compound, case, functional, remark, result
gas-phase reaction Fe(acnac)3 → Fe(acnac)2 + acnac, acnac: 4-methylamino-3-penten-2-onato, ωB97M-V//PBE0-D3(BJ), not checked against measurements; the functionals disagree widely; a ground state's spin is unsure, BDE at 298 K 188.0 kJ mol⁻¹; G(products) − G(reactants) at 298 K and 1 bar 104 kJ mol⁻¹; G(products) − G(reactants) at 500 K and 1 bar 49 kJ mol⁻¹; G(products) − G(reactants) at 700 K and 1 bar -5 kJ mol⁻¹
the gas-phase dissociative ionization e⁻ + CF2=CFCH=CH2 → CH2CHCCF2 + F⁺ + 2 e⁻, "parent molecule: 1,1,2-trifluoro-1,3-butadiene", ωB97M-V//ωB97X-D3(BJ), -, thermodynamic energy threshold E_thr at 0 K 22.27 eV